Task: estimate the TM result for Ti3S2O4 (space group C2/m) (remark: doubtful: it includes the strain energy of another functional's geometry).
Answer: formation enthalpy -2.4 eV/atom

Task: estimate the PET-OMAD-S (machine-learned potential) result for W2MoSi (space group P42/mmc).
Answer: formation enthalpy -0.2 eV/atom

Q: What does r2SCAN-L give for Au₂GaSb (space group R3m)?
A: The formation enthalpy is 0.0 eV/atom.

Q: What does SCAN give for IrSrTa (space group P4/nmm)?
A: The formation enthalpy is -0.5 eV/atom.

Task: estimate the GGA-PBEsol result for Ag₃AuCsP₂Rb (space group Cm).
Answer: formation enthalpy -0.2 eV/atom

Q: What does HSE give for MoTa₃W₂ (space group P3m1) (remark: doubtful: it includes the strain energy of another functional's geometry)?
A: The formation enthalpy is -0.1 eV/atom.

Task: estimate the r2SCAN+D3(BJ)-ATM result for In₅RhSc (space group P4/mmm).
Answer: formation enthalpy -0.5 eV/atom

Task: estimate the GGA-PBEsol result for BaO₆Pb₂Ti (space group P4mm).
Answer: formation enthalpy -2.1 eV/atom

Q: What does r²SCAN give for CaMn₂NP (space group Cmcm) (remark: doubtful)?
A: The formation enthalpy is -0.8 eV/atom.

Task: estimate the GGA-PBEsol result for Ba2CoSn (space group R3m).
Answer: formation enthalpy -0.2 eV/atom

Q: What does LDA give for As₂BaGa₂O₇ (space group R32) (remark: doubtful: it includes the strain energy of another functional's geometry)?
A: The formation enthalpy is -2.1 eV/atom.

Task: estimate the GGA-PBEsol result for CdCu₂HfSe₂Te₂ (space group Fmm2).
Answer: formation enthalpy -0.4 eV/atom

Task: estimate the BEEF-vdW result for AlK₂Te₄Tl (space group I-42m).
Answer: formation enthalpy -0.7 eV/atom

Task: estimate the HSE result for B₂GaO₄S₂Sr (space group P-1).
Answer: formation enthalpy -1.8 eV/atom

Task: estimate the rev-vdW-DF2 result for W2IrAg (space group Pmmm).
Answer: formation enthalpy 0.2 eV/atom

Task: estimate the HSE result for kesterite Cu₂SiTe₄Zn.
Answer: formation enthalpy -0.3 eV/atom